Computed values

At the r2SCAN ΔSCF level, an In atom (neighbours O at 2.13, 2.13, 2.20 and 2.30 Å; H at 1.72 Å; nearest metal Zn at 3.19 Å; 1.72 Å from the defect) at interstitial H (charge -1; as H on metal; nearest metals In at 1.7 Å, Zn at 3.0 Å, Ga at 3.2 Å, Zn at 3.4 Å and Zn at 3.5 Å) in melt-quenched amorphous InGaZnO4 (quench rate 270 K/ps) (remark: not checked against measurements; a learned potential made the glass; usually not the lowest form at this charge; without the cell's charged background, about 0.2 eV higher per unit of positive charge) shows an In 3d core-level binding energy shift relative to the In average in the defect-free film of -0.09 eV.